Calculated properties

HSE06 on r2SCAN geometries gives anatase-phase TiO2 (space group I41/amd) with 3.12% of the O atoms replaced by F (1.8×10²¹ cm⁻³) (without spin-orbit coupling, periodic arrangement of neutral dopant atoms, undoped bulk r2SCAN cell dimensions) (remark: not checked against measurements) an EF − EC of 0.531 eV. r2SCAN predicts that AlP (F-43m) with Te replacing 1.56% of the P atoms (3.8×10²⁰ cm⁻³) (without spin-orbit coupling, periodic arrangement of neutral dopant atoms, undoped bulk r2SCAN cell dimensions) (remark: not checked against measurements) has a Fermi level referenced to the CBM in the charged, jellium-compensated undoped cell with as many conduction electrons of 0.234 eV. r2SCAN gives InGaZnO4 (R3m) with Ti on 4% of the In sites (4.9×10²⁰ cm⁻³) (crystal with Ga and Zn in separate layers, periodic array of neutral dopants, at the undoped r2SCAN lattice, no spin-orbit coupling) (remark: not checked against measurements) an EF − EC of 0.735 eV. LAK on r2SCAN geometries predicts that R3m InGaZnO4 with Hf substituted for 4% of the Zn atoms (4.9×10²⁰ cm⁻³) (ordered uncharged dopants in a crystal with separate gallium and zinc layers, r2SCAN-optimized lattice of the undoped material, spin-orbit effects ignored) (remark: not checked against measurements) has a Fermi level referenced to the CBM in the charged, jellium-compensated undoped cell with as many conduction electrons of 1.109 eV. TASK on r2SCAN geometries gives Cl:CdSe in the wurtzite (P6₃mc) phase at [Cl] = 1.1×10²¹ cm⁻³ (6.25% of the Se sites) (periodic dopant array, charge state q = 0, cell fixed to the undoped r2SCAN+rVV10 lattice, no SOC) (remark: not checked against measurements) a Fermi level referenced to the CBM in the charged, jellium-compensated undoped cell with as many conduction electrons of 1.375 eV. r2SCAN gives heavily selenium-doped BP (F-43m, 1.3×10²¹ dopant atoms/cm³ on 3.12% of the phosphorus sites) (without spin-orbit coupling, periodic arrangement of neutral dopant atoms, undoped bulk r2SCAN cell dimensions) (remark: not checked against measurements) an EF − EC of 0.289 eV. r2SCAN on r2SCAN+rVV10 geometries gives silicon-doped γ-InSe, R3m, with Si substituting for 3.12% of the In atoms (5.3×10²⁰ /cm³) (bulk vdW solid, neutral dopant array, site coordinated by 3 Se plus 1 In in the upper half of the layer (z), undoped-host lattice parameters from r2SCAN+rVV10, site point group 3m, SOC off) (remark: not checked against measurements; another form is close in energy, and other methods may prefer it) a rigid-band Fermi level above the CBM of the pristine host at the same electron density of 0.771 eV and a N(EF) of the undoped host with rigid bands filled to the same electron concentration of 4.9e+21 per eV per cm³. r2SCAN predicts that MgZnO2 (Pmc21) with 6.25% of the Mg sites occupied by Nb (1.3×10²¹ cm⁻³) (atomically ordered alloy, neutral dopants on a regular lattice, r2SCAN cell of the dopant-free crystal, SOC off) (remark: not checked against measurements) has a rigid-band Fermi level above the CBM of the pristine host at the same electron density of 1.096 eV and a N(EF) of the undoped host with rigid bands filled to the same electron concentration of 2.3e+21 per eV per cm³. LAK on r2SCAN geometries gives heavily selenium-doped GaSb (F-43m, 1.1×10²¹ dopant atoms/cm³ on 6.25% of the antimony sites) (periodic dopant array, charge state q = 0, cell fixed to the undoped r2SCAN+rVV10 lattice, no SOC) (remark: not checked against measurements; the sampled k-points may miss some valleys) a Fermi level referenced to the CBM in the charged, jellium-compensated undoped cell with as many conduction electrons of 0.566 eV. HSE06 on r2SCAN geometries predicts that MgZnO2 (Pmc21) with Cl on 3.12% of the O sites (1.3×10²¹ cm⁻³) (ordered alloy, periodic array of neutral dopants, site beside 2 Mg and 2 Zn, at the undoped r2SCAN lattice, site symmetry m, no spin-orbit coupling) (remark: not checked against measurements; another form is close in energy, and other methods may prefer it) has an EF − EC of 1.119 eV. LAK on r2SCAN geometries predicts that substitutionally Cl-doped w-CdS (P6₃mc), Cl_S at 2.78% site fraction of the S sublattice, 5.5×10²⁰ cm⁻³ (periodic dopant array, charge state q = 0, cell fixed to the undoped r2SCAN+rVV10 lattice, no SOC) (remark: not checked against measurements) has an EF − EC of 0.870 eV. TASK on r2SCAN geometries gives heavily germanium-doped BAs (F-43m, 2.3×10²¹ dopant atoms/cm³ on 6.25% of the boron sites) (without spin-orbit coupling, periodic arrangement of neutral dopant atoms, undoped bulk r2SCAN cell dimensions) (remark: not checked against measurements) a rigid-band Fermi level above the CBM of the pristine host at the same electron density of 0.464 eV and a N(EF) of the undoped host with rigid bands filled to the same electron concentration of 8.9e+21 per eV per cm³. LAK on r2SCAN+rVV10 geometries predicts that 2H-MoTe2:I (P63/mmc, [I] = 5.4×10²⁰ cm⁻³, 2.08% of Te sites) (non-SOC calculation, bulk layered phase, ordered array of charge-neutral dopants, undoped lattice constants from r2SCAN+rVV10) (remark: not checked against measurements; the sampled k-points may miss some valleys) has a Fermi level referenced to the CBM in the charged, jellium-compensated undoped cell with as many conduction electrons of 0.126 eV. r2SCAN predicts that BAs (F-43m) with Si replacing 1.56% of the B atoms (5.7×10²⁰ cm⁻³) (without spin-orbit coupling, periodic arrangement of neutral dopant atoms, undoped bulk r2SCAN cell dimensions) (remark: not checked against measurements) has a rigid-band Fermi level above the CBM of the pristine host at the same electron density of 0.199 eV and a N(EF) of the undoped host with rigid bands filled to the same electron concentration of 4.6e+21 per eV per cm³. LAK on r2SCAN geometries gives anatase-phase TiO2 (space group I41/amd) with 3.12% of the O atoms replaced by Cl (1.8×10²¹ cm⁻³) (periodic array of neutral dopants, undoped r2SCAN lattice, site symmetry m, no SOC) (remark: not checked against measurements) a rigid-band Fermi level above the CBM of the pristine host at the same electron density of 0.437 eV and a N(EF) of the undoped host with rigid bands filled to the same electron concentration of 8.8e+21 per eV per cm³. r2SCAN predicts that anatase-phase TiO2 (space group I41/amd) with 1.56% of the O atoms replaced by F (9.1×10²⁰ cm⁻³) (without spin-orbit coupling, periodic arrangement of neutral dopant atoms, undoped bulk r2SCAN cell dimensions) (remark: not checked against measurements) has a Fermi level referenced to the CBM in the charged, jellium-compensated undoped cell with as many conduction electrons of 0.317 eV.